Simulation summary

We ran r²SCAN-L on ZrInAl2 [P4/mmm] and found that its N(E) within ~0.2 eV of E_F is 0.513 states/eV per atom.